Calculated properties

Crystal & Symmetry & Case & Functional & Remark & Computed band gap [eV] \\
\hline
Sr$_{2}$RuGeO$_{6}$ & I4/m, tetragonal & - & DFT (PBEsol) & - & 0.00 \\
RbAuSe & Cmcm, orthorhombic & (100)-plane biaxial strain: +1.6% & GW (G0W0 from PBEsol) & - & 2.86 \\
Ge$_{3}$SiC$_{2}$ & P3m1, trigonal & - & DFT (PBEsol) & - & 0.00 \\
Cu$_{3}$Ag$_{3}$Sn$_{2}$ & P4mm, tetragonal & P = 2.5 GPa & DFT (PBE) & - & 0.00 \\
Fe$_{2}$AuGa & P4/mmm, tetragonal & - & vdW-DF-cx & - & 0.00 \\
TaNb$_{3}$Co$_{12}$ & Pmm2, orthorhombic & - & DFT-LDA & - & 0.00 \\
BiSbTe$_{3}$ & - & 2D slab & HSE06 hybrid DFT & - & 1.17 \\
InGa$_{2}$Al$_{5}$N$_{8}$ & P$\bar{4}$2m, tetragonal & - & PBE0@PBE & - & 4.22 \\
ZrTi$_{4}$Nb$_{3}$N$_{8}$ & R3m, rhombohedral & P = 10 GPa & DFT-LDA & - & 0.00 \\
Li$_{2}$TaNbS$_{6}$ & R3, rhombohedral & (0001)-plane biaxial strain: -1% & optB86b-vdW & - & 0.80 \\
BiIn2SbTe6 & - & sheet, +2% uniaxial strain along a shortest lattice vector, other dimensions held & HSEsol & doubtful: the step to a band edge, which was taken from another method's bands, may not hold here & 0.30 \\
Ge$_{2}$Si$_{2}$C & R3m, rhombohedral & - & DFT (PBEsol) & - & 0.00 \\